compound  symmetry  method  remark  result
La3GaSb  P21/m  r2SCAN+rVV10  -  elastic constant (C11) 84.3 GPa; elastic constant (C12) 33.7 GPa; elastic constant (C13) 32.9 GPa; elastic constant (C22) 93.9 GPa; elastic constant (C23) 27.2 GPa; elastic constant (C33) 79.3 GPa
La₄NS₃  Cmmm  r2SCAN  -  elastic constant (C44) 35.1 GPa; elastic constant (C55) 83.6 GPa; elastic constant (C66) 34.1 GPa
Ta-Nb compound TaNb₄  I4/m  r2SCAN  -  elastic constant (C11) 240 GPa; elastic constant (C12) 162 GPa; elastic constant (C13) 141 GPa; elastic constant (C33) 256 GPa; elastic constant (C44) 23.2 GPa; elastic constant (C66) 44.4 GPa
MgZn2O3  Immm  r2SCAN  -  elastic constant (C44) 112 GPa; elastic constant (C55) 59.1 GPa; elastic constant (C66) 114 GPa
Ca-Y-Au compound Ca₂YAu₆  C2/m  r2SCAN  elastically unstable  elastic constant (C46) 4.2 GPa
BaAu₂GeSeS₃  P1  r2SCAN+rVV10  -  elastic constant (C11) 86.8 GPa; elastic constant (C12) 29.5 GPa; elastic constant (C13) 28.2 GPa; elastic constant (C22) 43.4 GPa; elastic constant (C23) 29.8 GPa; elastic constant (C33) 39.5 GPa
K3LaSb2O6  P-3m1  r2SCAN  -  elastic constant (C11) 90.7 GPa; elastic constant (C12) 35.6 GPa; elastic constant (C13) 14.8 GPa; elastic constant (C33) 58.8 GPa; elastic constant (C44) 14.5 GPa; elastic constant (C14) -2.9 GPa
Ti-Nb-Ir compound Ti₃Nb₃Ir₂  R32  r2SCAN  -  elastic constant (C11) 313 GPa; elastic constant (C12) 150 GPa; elastic constant (C13) 163 GPa; elastic constant (C33) 297 GPa; elastic constant (C44) 98.9 GPa; elastic constant (C14) 20.8 GPa
Sc₄GeSeS₂  P2/m  r2SCAN  -  elastic constant (C11) 170 GPa; elastic constant (C12) 48.4 GPa; elastic constant (C13) 57.4 GPa; elastic constant (C22) 167 GPa; elastic constant (C23) 59.3 GPa; elastic constant (C33) 155 GPa
ScMg2Ag  I4/mmm  r2SCAN  -  elastic constant (C11) 124 GPa; elastic constant (C12) 15.8 GPa; elastic constant (C13) 46.7 GPa; elastic constant (C33) 71.0 GPa; elastic constant (C44) 42.1 GPa; elastic constant (C66) 14.6 GPa
Nd-Ni-Ga compound NdNiGa₂  Cmmm  r2SCAN  -  elastic constant (C44) 55.0 GPa; elastic constant (C55) 38.4 GPa; elastic constant (C66) 64.4 GPa
Y3Mg3PdCuAl  P-6  r2SCAN  -  elastic constant (C11) 91.3 GPa; elastic constant (C12) 41.6 GPa; elastic constant (C13) 58.9 GPa; elastic constant (C33) 84.7 GPa; elastic constant (C44) 45.0 GPa
nickel rhodium silicide (NiRhSi)  P4/nmm  r2SCAN  -  elastic constant (C11) 280 GPa; elastic constant (C12) 214 GPa; elastic constant (C13) 193 GPa; elastic constant (C33) 382 GPa; elastic constant (C44) 93.2 GPa; elastic constant (C66) 140 GPa
cesium niobium chloride (CsNbCl₆)  C2/c  r2SCAN+rVV10  -  elastic constant (C44) 8.0 GPa; elastic constant (C55) 9.5 GPa; elastic constant (C66) 8.0 GPa; elastic constant (C15) -2.6 GPa; elastic constant (C25) 3.2 GPa; elastic constant (C35) 0.7 GPa
LaPt4Ga2Al  R-3m  r2SCAN  -  elastic constant (C11) 240 GPa; elastic constant (C12) 135 GPa; elastic constant (C13) 97.3 GPa; elastic constant (C33) 173 GPa; elastic constant (C44) 54.4 GPa; elastic constant (C14) 2.3 GPa
Ba-Sr-Pd compound BaSr₃Pd₈  R3m  r2SCAN  -  elastic constant (C11) 137 GPa; elastic constant (C12) 66.8 GPa; elastic constant (C13) 61.1 GPa; elastic constant (C33) 142 GPa; elastic constant (C44) 29.3 GPa; elastic constant (C14) -7.8 GPa